Relaxed structures from a DFT study of these cases:
- a single Mo adatom on W(110), with half a layer of O in threefold hollows (2×1)
- a 2-atom Mo cluster on W(110), with half a layer of O in threefold hollows (2×1)
- a 3-atom Mo cluster on W(110), with half a layer of O in threefold hollows (2×1)

They can include metastable forms and reference structures, such as a clean host or a free molecule. Learned potentials proposed many of the starting structures, and made any amorphous part.

A slab (MoO8W64), relaxed in r2SCAN+rVV10 with the first 32 atoms held:
73
Lattice="10.9511 0 0 -3.6504 10.3248 0 0 0 26.4" pbc="T T F"
W 0.913 1.291 2
W 3.65 1.291 2
W 6.388 1.291 2
W 9.126 1.291 2
W 0 3.872 2
W 2.738 3.872 2
W 5.476 3.872 2
W 8.213 3.872 2
W -0.913 6.453 2
W 1.825 6.453 2
W 4.563 6.453 2
W 7.301 6.453 2
W -1.825 9.034 2
W 0.913 9.034 2
W 3.65 9.034 2
W 6.388 9.034 2
W 0 0 4.235
W 2.738 0 4.235
W 5.476 0 4.235
W 8.213 0 4.235
W -0.913 2.581 4.235
W 1.825 2.581 4.235
W 4.563 2.581 4.235
W 7.301 2.581 4.235
W -1.825 5.162 4.235
W 0.913 5.162 4.235
W 3.65 5.162 4.235
W 6.388 5.162 4.235
W -2.738 7.744 4.235
W 0 7.744 4.235
W 2.738 7.744 4.235
W 5.476 7.744 4.235
W 2.739 3.904 6.427
W 6.367 9.025 6.448
W 0.914 1.285 6.475
W 3.629 1.292 6.476
W 6.383 1.297 6.504
W 9.112 1.293 6.457
W -0.004 3.884 6.486
W 5.476 3.876 6.496
W 8.204 3.876 6.46
W -0.925 6.461 6.497
W 1.805 6.467 6.461
W 4.558 6.462 6.498
W 7.284 6.454 6.462
W -1.846 9.039 6.512
W 3.639 9.04 6.501
W 0.881 9.051 6.486
W 1.88 2.617 8.595
W 5.365 0.083 8.68
W 10.866 0.083 8.667
W 7.348 2.552 8.72
W 9.978 2.641 8.662
W 4.492 2.664 8.656
W 0.926 5.14 8.704
W 6.422 5.134 8.719
W 9.049 5.215 8.656
W 3.568 5.257 8.657
W 0.02 7.703 8.732
W 5.497 7.714 8.706
W 2.65 7.812 8.675
W 8.12 7.837 8.663
W 4.566 10.285 8.713
W -0.902 10.316 8.93
O 6.815 0.902 9.855
O 5.92 3.484 9.856
O -0.471 6.03 9.859
O 4.997 6.063 9.858
O -1.408 8.489 9.889
O 4.069 8.643 9.858
O 0.474 3.369 10.02
Mo 0.973 1.427 10.591
O 2.458 0.451 10.911

A slab (MoO8W64), relaxed in RPBE with the first 32 atoms held:
73
Lattice="10.9511 0 0 -3.6504 10.3248 0 0 0 26.4" pbc="T T F"
W 0.913 1.291 2
W 3.65 1.291 2
W 6.388 1.291 2
W 9.126 1.291 2
W 0 3.872 2
W 2.738 3.872 2
W 5.476 3.872 2
W 8.213 3.872 2
W -0.913 6.453 2
W 1.825 6.453 2
W 4.563 6.453 2
W 7.301 6.453 2
W -1.825 9.034 2
W 0.913 9.034 2
W 3.65 9.034 2
W 6.388 9.034 2
W 0 0 4.235
W 2.738 0 4.235
W 5.476 0 4.235
W 8.213 0 4.235
W -0.913 2.581 4.235
W 1.825 2.581 4.235
W 4.563 2.581 4.235
W 7.301 2.581 4.235
W -1.825 5.162 4.235
W 0.913 5.162 4.235
W 3.65 5.162 4.235
W 6.388 5.162 4.235
W -2.738 7.744 4.235
W 0 7.744 4.235
W 2.738 7.744 4.235
W 5.476 7.744 4.235
W 0.91 1.286 6.524
W 3.624 1.292 6.524
W 9.11 1.294 6.502
W -0.006 3.884 6.53
W 2.735 3.902 6.472
W 5.474 3.876 6.544
W 8.202 3.877 6.504
W -0.925 6.462 6.545
W 1.805 6.468 6.505
W 4.558 6.461 6.545
W 7.283 6.455 6.505
W 3.639 9.04 6.549
W 6.368 9.028 6.493
W 0.881 9.052 6.531
W 6.381 1.297 6.553
W -1.845 9.041 6.562
W 1.871 2.622 8.684
W 9.976 2.642 8.748
W 4.489 2.669 8.74
W 9.047 5.219 8.739
W 3.565 5.262 8.74
W 8.117 7.837 8.746
W 5.361 0.087 8.767
W 10.864 0.083 8.755
W 7.339 2.561 8.805
W 0.917 5.148 8.785
W 6.412 5.142 8.804
W 0.007 7.714 8.819
W 5.486 7.722 8.79
W 2.644 7.818 8.759
W 4.557 10.295 8.8
W 2.738 0.003 9.033
O 6.812 0.909 9.983
O 5.917 3.49 9.983
O -0.471 6.033 9.983
O 4.995 6.069 9.984
O -1.42 8.492 10.02
O 4.065 8.648 9.983
O 0.467 3.378 10.159
Mo 0.969 1.431 10.722
O 2.471 0.472 11.065

A slab (MoO8W64), relaxed in PBEsol with the first 32 atoms held:
73
Lattice="10.9511 0 0 -3.6504 10.3248 0 0 0 26.4" pbc="T T F"
W 0.913 1.291 2
W 3.65 1.291 2
W 6.388 1.291 2
W 9.126 1.291 2
W 0 3.872 2
W 2.738 3.872 2
W 5.476 3.872 2
W 8.213 3.872 2
W -0.913 6.453 2
W 1.825 6.453 2
W 4.563 6.453 2
W 7.301 6.453 2
W -1.825 9.034 2
W 0.913 9.034 2
W 3.65 9.034 2
W 6.388 9.034 2
W 0 0 4.235
W 2.738 0 4.235
W 5.476 0 4.235
W 8.213 0 4.235
W -0.913 2.581 4.235
W 1.825 2.581 4.235
W 4.563 2.581 4.235
W 7.301 2.581 4.235
W -1.825 5.162 4.235
W 0.913 5.162 4.235
W 3.65 5.162 4.235
W 6.388 5.162 4.235
W -2.738 7.744 4.235
W 0 7.744 4.235
W 2.738 7.744 4.235
W 5.476 7.744 4.235
W 9.111 1.295 6.447
W 2.739 3.907 6.415
W 8.203 3.877 6.448
W 6.366 9.026 6.436
W 0.911 1.286 6.461
W 3.626 1.293 6.466
W 6.381 1.299 6.491
W -0.007 3.885 6.471
W 5.474 3.878 6.482
W -0.927 6.461 6.483
W 1.804 6.469 6.451
W 4.556 6.463 6.483
W 7.283 6.455 6.451
W -1.847 9.04 6.498
W 3.637 9.041 6.487
W 0.88 9.053 6.474
W 10.867 0.081 8.643
W 1.877 2.624 8.565
W 9.979 2.644 8.643
W 4.495 2.673 8.635
W 9.049 5.219 8.634
W 3.568 5.266 8.634
W 8.119 7.839 8.64
W 5.363 0.092 8.659
W 7.339 2.558 8.693
W 0.914 5.143 8.678
W 6.412 5.139 8.692
W 0.009 7.71 8.704
W 5.486 7.718 8.679
W 2.649 7.822 8.653
W 4.556 10.291 8.688
W -0.915 10.322 8.903
O 6.818 0.908 9.832
O 5.926 3.489 9.834
O -0.47 6.04 9.835
O 5.002 6.066 9.835
O 4.073 8.647 9.835
O -1.41 8.498 9.867
O 0.483 3.368 9.993
Mo 0.978 1.431 10.555
O 2.451 0.448 10.887

A slab (Mo2O8W64), relaxed in r2SCAN+rVV10 with the first 32 atoms held:
74
Lattice="10.9511 0 0 -3.6504 10.3248 0 0 0 26.4" pbc="T T F"
W 0.913 1.291 2
W 3.65 1.291 2
W 6.388 1.291 2
W 9.126 1.291 2
W 0 3.872 2
W 2.738 3.872 2
W 5.476 3.872 2
W 8.213 3.872 2
W -0.913 6.453 2
W 1.825 6.453 2
W 4.563 6.453 2
W 7.301 6.453 2
W -1.825 9.034 2
W 0.913 9.034 2
W 3.65 9.034 2
W 6.388 9.034 2
W 0 0 4.235
W 2.738 0 4.235
W 5.476 0 4.235
W 8.213 0 4.235
W -0.913 2.581 4.235
W 1.825 2.581 4.235
W 4.563 2.581 4.235
W 7.301 2.581 4.235
W -1.825 5.162 4.235
W 0.913 5.162 4.235
W 3.65 5.162 4.235
W 6.388 5.162 4.235
W -2.738 7.744 4.235
W 0 7.744 4.235
W 2.738 7.744 4.235
W 5.476 7.744 4.235
W 9.111 1.274 6.447
W 2.731 3.893 6.438
W 1.823 6.484 6.433
W 6.372 9.019 6.446
W 0.909 1.284 6.491
W 3.618 1.3 6.49
W 6.378 1.295 6.505
W -0.003 3.878 6.458
W 5.474 3.877 6.498
W 8.205 3.867 6.457
W 7.291 6.45 6.46
W -0.919 6.466 6.488
W 4.565 6.458 6.497
W -1.846 9.04 6.502
W 3.644 9.04 6.498
W 0.877 9.057 6.48
W 0.986 5.187 8.608
W 5.372 0.072 8.682
W 10.852 0.054 8.663
W 7.319 2.536 8.706
W 1.814 2.637 8.7
W 10.001 2.623 8.665
W 4.457 2.667 8.664
W 6.438 5.126 8.723
W 3.597 5.232 8.661
W 9.069 5.196 8.668
W 0.019 7.706 8.709
W 5.512 7.705 8.714
W 2.661 7.832 8.655
W 8.144 7.806 8.663
W 4.578 10.284 8.706
W -0.905 10.32 8.93
O 6.811 0.887 9.851
O 5.915 3.469 9.85
O 5.003 6.061 9.862
O -1.395 8.457 9.891
O 4.077 8.632 9.855
O -0.408 5.945 9.975
Mo -0.115 3.969 10.595
Mo 0.974 1.356 10.761
O 2.504 0.392 10.887
O 0.084 2.575 11.886

A slab (Mo2O8W64), relaxed in RPBE with the first 32 atoms held:
74
Lattice="10.9511 0 0 -3.6504 10.3248 0 0 0 26.4" pbc="T T F"
W 0.913 1.291 2
W 3.65 1.291 2
W 6.388 1.291 2
W 9.126 1.291 2
W 0 3.872 2
W 2.738 3.872 2
W 5.476 3.872 2
W 8.213 3.872 2
W -0.913 6.453 2
W 1.825 6.453 2
W 4.563 6.453 2
W 7.301 6.453 2
W -1.825 9.034 2
W 0.913 9.034 2
W 3.65 9.034 2
W 6.388 9.034 2
W 0 0 4.235
W 2.738 0 4.235
W 5.476 0 4.235
W 8.213 0 4.235
W -0.913 2.581 4.235
W 1.825 2.581 4.235
W 4.563 2.581 4.235
W 7.301 2.581 4.235
W -1.825 5.162 4.235
W 0.913 5.162 4.235
W 3.65 5.162 4.235
W 6.388 5.162 4.235
W -2.738 7.744 4.235
W 0 7.744 4.235
W 2.738 7.744 4.235
W 5.476 7.744 4.235
W 0.907 1.285 6.544
W 3.615 1.301 6.542
W 9.111 1.278 6.494
W -0.005 3.875 6.51
W 2.728 3.892 6.487
W 8.206 3.868 6.505
W -0.921 6.465 6.533
W 1.82 6.481 6.478
W 4.565 6.457 6.546
W 7.291 6.451 6.505
W 3.644 9.039 6.548
W 6.373 9.022 6.493
W 0.876 9.057 6.527
W 6.378 1.294 6.557
W 5.472 3.875 6.55
W -1.844 9.042 6.554
W 0.978 5.19 8.695
W 3.594 5.242 8.747
W 2.659 7.837 8.74
W 8.145 7.804 8.749
W 5.368 0.078 8.769
W 10.857 0.051 8.756
W 7.313 2.542 8.796
W 1.809 2.642 8.799
W 9.995 2.616 8.764
W 4.455 2.673 8.755
W 6.433 5.131 8.811
W 9.069 5.195 8.756
W 0.011 7.715 8.793
W 5.507 7.711 8.803
W 4.571 10.288 8.795
W 2.737 0.01 9.037
O 6.81 0.891 9.978
O 5.915 3.474 9.982
O 5.006 6.065 9.99
O -1.399 8.454 10.021
O 4.076 8.633 9.984
O -0.405 5.938 10.117
Mo -0.121 3.962 10.73
Mo 0.968 1.358 10.897
O 2.523 0.411 11.03
O 0.06 2.573 12.05

A slab (Mo2O8W64), relaxed in PBEsol with the first 32 atoms held:
74
Lattice="10.9511 0 0 -3.6504 10.3248 0 0 0 26.4" pbc="T T F"
W 0.913 1.291 2
W 3.65 1.291 2
W 6.388 1.291 2
W 9.126 1.291 2
W 0 3.872 2
W 2.738 3.872 2
W 5.476 3.872 2
W 8.213 3.872 2
W -0.913 6.453 2
W 1.825 6.453 2
W 4.563 6.453 2
W 7.301 6.453 2
W -1.825 9.034 2
W 0.913 9.034 2
W 3.65 9.034 2
W 6.388 9.034 2
W 0 0 4.235
W 2.738 0 4.235
W 5.476 0 4.235
W 8.213 0 4.235
W -0.913 2.581 4.235
W 1.825 2.581 4.235
W 4.563 2.581 4.235
W 7.301 2.581 4.235
W -1.825 5.162 4.235
W 0.913 5.162 4.235
W 3.65 5.162 4.235
W 6.388 5.162 4.235
W -2.738 7.744 4.235
W 0 7.744 4.235
W 2.738 7.744 4.235
W 5.476 7.744 4.235
W 9.11 1.276 6.437
W -0.005 3.877 6.448
W 2.731 3.895 6.429
W 8.205 3.869 6.449
W 1.824 6.486 6.423
W 6.371 9.02 6.436
W 0.908 1.284 6.481
W 3.615 1.3 6.484
W 6.376 1.295 6.495
W 5.472 3.877 6.488
W -0.922 6.465 6.476
W 4.564 6.46 6.485
W 7.291 6.451 6.45
W -1.845 9.04 6.493
W 3.642 9.041 6.486
W 0.874 9.057 6.472
W 10.854 0.049 8.641
W 9.999 2.615 8.646
W 4.457 2.679 8.649
W 0.985 5.192 8.582
W 3.601 5.244 8.641
W 2.661 7.842 8.634
W 8.143 7.806 8.644
W 5.369 0.082 8.663
W 7.314 2.539 8.685
W 1.81 2.648 8.68
W 6.432 5.128 8.699
W 9.07 5.196 8.652
W 0.01 7.705 8.686
W 5.505 7.708 8.691
W 4.569 10.286 8.683
W 2.733 0 8.902
O 6.813 0.89 9.83
O 5.921 3.471 9.833
O 5.013 6.064 9.842
O 4.084 8.633 9.836
O -1.392 8.467 9.869
O -0.401 5.94 9.957
Mo -0.112 3.97 10.563
Mo 0.964 1.363 10.723
O 2.491 0.398 10.856
O 0.087 2.585 11.851
